We ran r2SCAN+rVV10 on Hg2AgBSe4 in I-4 and found that its volume is 23.7 Å³/atom.
When Y2MnCoSn2 in P21/m is calculated with r²SCAN, the ΔHf is -0.54 eV/atom.
We ran PBEsol on PdVSi in Pnma and found that its calculated density is 7.51 g/cm^3, its E_hull (compound itself excluded from the hull) is 123 meV per atom and its Fermi-level density of states is 0.62 per eV per atom.
We ran r2SCAN+U on Ti5O8 in Cmc21 and found that its calculated density is 3.91 g/cm^3 and its E_hull (compound itself excluded from the hull) is 16 meV per atom.
We ran r2SCAN+U on double perovskite IrNiLa2O6 and found that its modulus of rigidity (G) is 55 GPa and its Young's modulus of elasticity is 150 GPa.
We ran r²SCAN on AgPt3O in R-3m (remark: the magnetic order is undecided) and found that its magnetic moment per atom is 0.00 Bohr magnetons per atom.
We ran r2SCAN+rVV10 on Ga2Ag3P3 in P1 and found that its ΔHf is -0.19 eV/atom.
We ran HSE06 on Mn2Si3O8 in P-4 and found that its theoretical minimum vertical gap between the valence and conduction bands is 2.89 eV.